A 2D slab of zirconium rhenium selenide (ZrReSe4) (C2/m) (thickness 1 layer) was studied in rVV10, where its energy of formation equals -0.57 eV per atom.
A substitutional germanium impurity at the titanium site in NiAs-type TiSe (site fraction 1/18) was studied in GAM (remark: doubtful: it relaxed to a cell whose proportions differ from the given one's by over 8%), where its density of states within about 0.4 eV of the Fermi level equals 0.624 states/eV per atom.
ZnBi2MnO6 (R3) was studied in DFT-LDA, where its largest spin moment on one atom equals 2.575 μB.
Within HSE06 hybrid DFT, a substitutional zirconium impurity at the yttrium site (next to 2 C and 1 N) in Y8C3NSe4 (R-3m) (doped with 12.5% zirconium) is found to have a density of states within about 0.4 eV of the Fermi level of 0.222 states/eV per atom.
Within DFT (PBEsol), the (001) facet of intermetallic Sr2Pd2In3 (C2/m) (13.9 Å slab) is found to have a calculated band gap of 0.00 eV.
Within r2SCAN+SOC, the (11-20) facet of palladium tin selenide (PdSnSe2) (R-3m) (5.9 Å slab) is found to have a surface energy of 0.40 J/m².
Within PET-OMat-S (machine-learned potential), intermetallic Hf3Co2Cu2Au (Ama2) is found to have a shear modulus (Hill average) of 52.04 GPa, a Young's modulus (Hill average) of 139.2 GPa, a highest zone-centre vibration of the computed cell of 216.8 cm⁻¹, an energy of mixing from Hf3Co2Au3 and Hf3Co2Cu3 in the P-62m structure of -9.604 meV/atom, a Poisson's ratio (Hill average) of 0.338 and a longitudinal speed of sound in a polycrystal of 4.091 km/s.
The (100) facet of titanium palladium antimonide (Ti5PdSb2) (I4/mcm) (10.4 Å slab) was studied in r2SCAN+SOC, where its density of states within about 0.2 eV of the Fermi level equals 1.171 states/eV per atom.
A substitutional chlorine impurity at the oxygen site in francium nickel oxide (Fr2NiO2) (I4/mmm) (site fraction 1/10) was studied in HSE06 hybrid DFT (remark: doubtful), where its calculated widest gap near the Fermi level equals 2.544 eV.
intermetallic FeIrCo4 (Pmmm) was studied in SevenNet-l3i5 (machine-learned potential) (remark: not the ground state), where its bulk modulus equals 186 GPa.
TaNbW2Co12 (Fmm2) was studied in DFT (PBEsol), where its density of states within about 0.4 eV of the Fermi level equals 1.103 states/eV per atom, its spin polarisation near the Fermi level equals -11.12 %, its largest spin moment on one atom equals 0.633 μB and its energy of mixing from TaWCo6 and NbWCo6 in the Pmm2 structure equals -0.012 meV/atom.
Within DFT (PBEsol), the (110) facet of intermetallic MgScRhPd (F-43m) (11.2 Å slab) is found to have a density of states within about 0.2 eV of the Fermi level of 0.502 states/eV per atom.
A substitutional potassium impurity at the silver site in Hg2AgBSe4 (I-4) (site fraction 1/4) was studied in r2SCAN meta-GGA, where its substitution energy equals -0.93 eV.
iron cobalt silicide (Fe8Co2Si) (C2/m) was studied in DFT (PBEsol), where its calculated band gap equals 0.00 eV.
Within r2SCAN+rVV10, the (101) facet of intermetallic V4MoMn5 (P4/mmm) (11.2 Å slab) is found to have a density of states within about 0.2 eV of the Fermi level of 0.608 states/eV per atom.
Within r2SCAN meta-GGA, a neutral silicon vacancy in AlAgSiTe4 (I-4) (35-site supercell) is found to have a mean outward shift of the defect site's first shell of neighbours of -0.395 Å and a largest shift of a host atom of 0.625 Å.
K2HZnSbS4 (P-1) was studied in r2SCAN meta-GGA, where its lattice constant a equals 7.100 Å, its lattice constant b equals 7.383 Å and its lattice constant c equals 8.703 Å.
Within r2SCAN meta-GGA, a substitutional nickel impurity at the silver site in intermetallic Zr6AuAg (Pm-3) (site fraction 1/4) is found to have a substitution energy of -0.08 eV.
A substitutional germanium impurity at the aluminum site in magnesium indium aluminum selenide (MgInAlSe4) (I-4) (site fraction 1/8) was studied in DFT-LDA (remark: doubtful: it includes the strain energy of another functional's geometry), where its substitution energy equals 2.45 eV.
A neutral selenium vacancy (next to 3 Mo) in Mo3WSe4Te4 (Pmm2) (24-atom simulation cell, with respect to the elemental phases) was studied in DFT-LDA (remark: doubtful: it includes the strain energy of another functional's geometry), where its defect formation energy equals 3.35 eV.
Within HSE06 hybrid DFT, the (001) facet of SrSeO4 (I4_1/a) (6.1 Å slab) is found to have an ionization potential of 8.42 eV.
Within SevenNet-l3i5 (machine-learned potential), scandium niobium bismuth arsenide (Sc4Nb4Bi3As) (Amm2) is found to have an energy of formation of -0.42 eV per atom.
A substitutional yttrium impurity at the bismuth site (site 3 of 3) in tsumoite (BiTe) (site fraction 1/18) was studied in MACE-MPA-0 (machine-learned potential) (remark: doubtful: it includes the strain energy of another functional's geometry), where its substitution energy equals -0.61 eV.
The (110) facet of intermetallic Mg3Y4Ru2 (P2/m) (10.2 Å slab) was studied in AM05, where its work function equals 2.53 eV.
Within r2SCAN meta-GGA, a slab cut parallel to the (0001) plane of Ba (around 14 angstroms thick, outermost barium swapped out for calcium) is found to have a work function of 2.55 eV.
A substitutional iodine impurity at the selenium site in BiSc4Te2Se (P2/m) (site fraction 1/4) was studied in HSE06 hybrid DFT, where its substitution energy equals 2.09 eV.
Within HSE06 hybrid DFT, Y2C (P-3m1) (remark: doubtful: it includes the strain energy of another functional's geometry) is found to have an energy of formation of -0.39 eV per atom.
Within DFT (PBEsol), CoPtCu4 (P-3m1) is found to have an energy of formation of 0.04 eV per atom.
The (010) surface of Pd2Sn (Pnma) (6.5 Å film) was studied in DFT (PBEsol), where its work function equals 4.65 eV.
Within r2SCAN+rVV10, Ni substituting for Cu in Ti3Cu2O (P4132) (1 in 8) is found to have a density of states within about 0.4 eV of the Fermi level of 0.907 states/eV per atom.
Within HSE12, the (100) facet of intermetallic Nb8Sn (I4/mmm) (9.8 Å slab) is found to have a density of states within about 0.2 eV of the Fermi level of 0.725 states/eV per atom.
beryllium selenide (BeSe2) (Pa-3) was studied in DFT-LDA (remark: doubtful: it includes the strain energy of another functional's geometry), where its energy of formation equals -0.33 eV per atom.